Formula; Space group; Case; Theory; Remark; Result
Na2Pt4Se3S3; Cm; -; DFT (PBE); -; formation energy -0.59 eV atom⁻¹
PbGe3O8; Immm; neutral O vacancy (site 1 of 3), 24-atom cell, from the pure elements; DFT (PBEsol); doubtful; defect formation enthalpy ΔHf 2.13 eV
monoclinic BiSb₃Se₂Te₄; Cm; Pb at the Sb position (site 3 of 3), on 1 of 9 sublattice sites; PBE+D3(BJ); -; "lattice parameter a 7.306 Å; cell length b 4.211 Å; unit cell dimension c 19.77 Å; average of the 6 shortest interatomic distances from the doping site 3.158 Å; per-atom volume change ΔV/V0 0.260 %"
M'-yttrium tantalate(0 1 0) slab; -; 16.6 Å thin film; DFT (PBE); -; ionization potential 7.53 eV
NaLiS2; C2/m; (010) surface, 11.4 Å film; r2SCAN meta-GGA; -; ionization potential 4.95 eV
monoclinic In₂GaAl₂P₂As₃; Pm; -; PET-OMAD-S (machine-learned potential); -; volume 23.8 Å³ per atom
trigonal B₄N₃As; P3m1; -; GFN1-xTB (tight binding); -; density of states N(E) averaged over approximately EF ± 0.4 eV 0.025 states/eV per atom
trigonal Sc₂Ge₂Se₂S₃; P3m1; -; DFT-LDA; -; electron effective mass m* 0.34 m_e
orthorhombic HfMoO₅(1 0 0) slab; Pmn2₁; 3.8 Å thin film; DFT (PBEsol); -; "mean nearest-neighbour (NN) spacing 1.853 Å; film thickness measured between the outermost atomic centers 3.338 Å; shortest interatomic distance 1.736 Å"
PbSnTe2; P4/mmm; (110) surface, 6.4 Å film; HSE06 hybrid DFT; -; ionization potential 4.45 eV
Li4NH; I41/a; Si substituting for N, 1 in 10; HSE06@PBE; -; "theoretical maximum bandgap in the neighbourhood of the Fermi energy 1.030 eV; theoretical energy of the lowest unoccupied state relative to the highest occupied state 1.021 eV; net magnetic moment of the simulation cell (spin only) 1 μB; maximum spin magnetic moment on a single atom 0.184 μB"
L12 Cu3Ag; Pm-3m; neutral Cu vacancy, 32-atom cell; DFT (PBEsol); -; density of states N(E) averaged over approximately EF ± 0.4 eV 0.308 states/eV per atom
vacancy-ordered double perovskite rubidium hexabromostannate(1 1 1) slab; Fm3̄m; 12.3 Å thin film; HSE06@PBE; -; electron affinity (EA) 4.58 eV
zinc-blende CdSe; F-43m; (110) surface, 6.4 Å film; PBE+D3(BJ); doubtful: it includes the strain energy of another functional's geometry; surface energy σ 0.48 J/m²
monoclinic ZrSnS₂Se₂; Pm; -; PET-MAD-S 1.6 (machine-learned potential); doubtful: it includes the strain energy of another functional's geometry; formation energy -1.04 eV atom⁻¹
trigonal NbMoS₂Se₂; P3m1; Cl at the Se position (next to 3 Mo), on 1 of 8 sublattice sites; MS2; doubtful: it includes the strain energy of another functional's geometry; ΔE_sub 0.55 eV